DFT results

formula & symmetry & case & functional & result \\
\hline
cubic TiTa₃C₄ & Pm3̄m, no. 221 & (100) surface & RPBE & RPBE-calculated hydrogen adsorption energy ΔE_H* 0.24 eV \\
tetragonal TaNi₄Be & I4/mmm, no. 139 & (116) surface & RPBE & RPBE-calculated hydrogen adsorption energy ΔE_H* -0.53 eV; RPBE-calculated nitrogen adsorption energy ΔE_N* -0.60 eV; RPBE adsorption energy difference E_ads(H) − E_ads(N) 0.07 eV \\
trigonal HfCu₂As₂ & P3̄m1, no. 164 & (011̄1) surface, slab: large & RPBE & RPBE-calculated hydrogen adsorption energy ΔE_H* 0.41 eV; adsorption energy of CO calculated with the RPBE functional -0.68 eV; E_ads(H) − E_ads(CO) (RPBE) 1.09 eV \\
LaCeSn6 & Fm-3m & (111) surface, slab: large & RPBE & RPBE-calculated hydrogen adsorption energy ΔE_H* 0.44 eV; adsorption energy of CO calculated with the RPBE functional -0.48 eV; E_ads(H) − E_ads(CO) (RPBE) 0.92 eV \\